First-principles data

The reaction NH2* + butanal → N=C4H8* + H2O on amorphous Si3N4 with surface densities of 4.3 NH2 and 4.3 NH per nm² (1.16 nm² cell, gas at 10 Pa) was studied in transition-state theory on rev-vdW-DF2//r2SCAN+rVV10 (remark: this method missed its lab check on sticking probabilities; its edge-sharing tetrahedra may be unusually reactive; one patch of a glass that a learned potential made; the slab has a lower form; with estimated vibrations), where its log10 of the net rate per site in s⁻¹ at 150 °C, for this reaction in the absence of competing ones equals -11.5, its log10 of the net rate per site in s⁻¹ at 250 °C, for this reaction in the absence of competing ones equals -9.6, its log10 of the net rate per site in s⁻¹ at 350 °C, for this reaction in the absence of competing ones equals -8.3 and its log10 of the net rate per site in s⁻¹ at 450 °C, for this reaction in the absence of competing ones equals -7.3.
Within transition-state theory on HSE06-D3(BJ)//r2SCAN+rVV10, the reaction O-H* + HfCl4 → O-HfCl3* + HCl at a full inhibitor layer of acetic acid (bound by AcOH + OH* → C2H3O2* + H2O; 5.6 per nm²), less one molecule per cell, on Cu2O(100) with 5.6 bridging OH per nm² (a model of copper's native oxide) (1.43 nm² cell, gas at 10 Pa) (remark: not checked against measurements; an unconfirmed saddle; with estimated vibrations) is found to have a log10 of the net rate per site in s⁻¹ at 150 °C, for this reaction in the absence of competing ones of -3.0, a log10 of the net rate per site in s⁻¹ at 250 °C, for this reaction in the absence of competing ones of 0.1 and a log10 of the net rate per site in s⁻¹ at 350 °C, for this reaction in the absence of competing ones of 2.1.
Within transition-state theory on ωB97M-V//r2SCAN+rVV10, the reaction Ge2H6 → GeH2(GeH3)* + H* (opening one of the surface's Si-O bonds) on dried amorphous SiO2 with 1.4 × 10¹⁴ free OH/cm² and strained, exposed surface Si (1.45 nm² cell, gas at 10 Pa) (remark: r2SCAN+rVV10 missed its lab check on sticking probabilities; one patch of a glass that a learned potential made; the product can fall back, so it assumes a further step that takes 1 s; the slab has a lower form) is found to have a log10 of the net rate per site in s⁻¹ at 150 °C, for this reaction in the absence of competing ones of -2.9, a log10 of the net rate per site in s⁻¹ at 250 °C, for this reaction in the absence of competing ones of -3.4, a log10 of the net rate per site in s⁻¹ at 350 °C, for this reaction in the absence of competing ones of -4.8 and a log10 of the net rate per site in s⁻¹ at 450 °C, for this reaction in the absence of competing ones of -5.9.
The reaction MoCl5 → MoCl4* + Cl* at a full inhibitor layer of (dimethylamino)trimethylsilane (bound by SiMe3(NMe2) + H* → SiC3H9* + C2H7N; 3.4 per nm²), less one molecule per cell, on amorphous TiO2 film surface with an areal OH density of 4.1/nm² (1.46 nm² cell, gas at 10 Pa) was studied in transition-state theory on r2SCAN+rVV10 (remark: not checked against measurements; a product has no bond to the surface, and might desorb; from a constrained structure, not a true saddle; one patch of a glass that a learned potential made; the product can fall back, so it assumes a further step that takes 1 s; with estimated vibrations), where its log10 of the net rate per site in s⁻¹ at 250 °C, for this reaction in the absence of competing ones equals -3.0, its log10 of the net rate per site in s⁻¹ at 400 °C, for this reaction in the absence of competing ones equals -5.5 and its log10 of the net rate per site in s⁻¹ at 550 °C, for this reaction in the absence of competing ones equals -7.1.
Within transition-state theory on r2SCAN+rVV10, the reaction C2H5S* → C2H4 + SH* at a full inhibitor layer of ethanethiol (bound by EtSH → C2H5S* + ½ H2; 6.1 per nm²) on pristine Cu(111) (1.48 nm² cell) (remark: this method missed its lab check on layers' densities and losses; with estimated vibrations) is found to have a log10 of the net rate per site in s⁻¹ at 150 °C, for this reaction in the absence of competing ones of -6.3, a log10 of the net rate per site in s⁻¹ at 250 °C, for this reaction in the absence of competing ones of -2.5, a log10 of the net rate per site in s⁻¹ at 350 °C, for this reaction in the absence of competing ones of 0.0 and a log10 of the net rate per site in s⁻¹ at 450 °C, for this reaction in the absence of competing ones of 1.8.
Within transition-state theory on ωB97M-V//r2SCAN+rVV10, the reaction [C5H9O2]* + Mo(CO)6 → [C5H9O2]Mo(CO)5* + CO at a full inhibitor layer of pivalic acid (bound by tBuCOOH + OH* → C5H9O2* + H2O; 3.6 per nm²) on amorphous Al2O3 film surface with an areal OH density of 7.2/nm² (1.11 nm² cell, gas at 10 Pa) (remark: not checked against measurements; one patch of a glass that a learned potential made; the slab has a lower form; with estimated vibrations) is found to have a log10 of the net rate per site in s⁻¹ at 150 °C, for this reaction in the absence of competing ones of -16.0, a log10 of the net rate per site in s⁻¹ at 250 °C, for this reaction in the absence of competing ones of -13.0 and a log10 of the net rate per site in s⁻¹ at 350 °C, for this reaction in the absence of competing ones of -10.9.
Within transition-state theory on optB88-vdW//r2SCAN+rVV10, the reaction [C5H4N]* + Ru(EtCp)2 → EtCp* + [C5H4N]Ru(EtCp)* (Ru(EtCp)2 = bis(ethylcyclopentadienyl)ruthenium) at a full inhibitor layer of pyridine (bound by pyridine → C5H4N* + ½ H2; 4.6 per nm²), less one molecule per cell, on pristine Mo(110) (1.54 nm² cell, gas at 10 Pa) (remark: not checked against measurements; from a constrained structure, not a true saddle; the final products' energy is unknown; with estimated vibrations) is found to have a log10 of the net rate per site in s⁻¹ at 150 °C, for this reaction in the absence of competing ones of -33.5, a log10 of the net rate per site in s⁻¹ at 250 °C, for this reaction in the absence of competing ones of -27.4 and a log10 of the net rate per site in s⁻¹ at 350 °C, for this reaction in the absence of competing ones of -23.2.
Within transition-state theory on HSE06-D3(BJ)//r2SCAN+rVV10, the reaction O-H* + HfCp2Me2 → O-Hf(C5H5)Me2* + CpH (HfCp2Me2 = bis(cyclopentadienyl)dimethylhafnium) at a full inhibitor layer of acetylacetone (enol) (bound by Hacac + OH* → C5H7O2* + H2O; 3.3 per nm²) on amorphous HfO2 film surface with an areal OH density of 6.7/nm² (1.19 nm² cell, gas at 10 Pa) (remark: not checked against measurements; from a constrained structure, not a true saddle; one patch of a glass that a learned potential made; the final products' energy is unknown; with estimated vibrations) is found to have a log10 of the net rate per site in s⁻¹ at 150 °C, for this reaction in the absence of competing ones of -45.3, a log10 of the net rate per site in s⁻¹ at 250 °C, for this reaction in the absence of competing ones of -37.2 and a log10 of the net rate per site in s⁻¹ at 350 °C, for this reaction in the absence of competing ones of -31.6.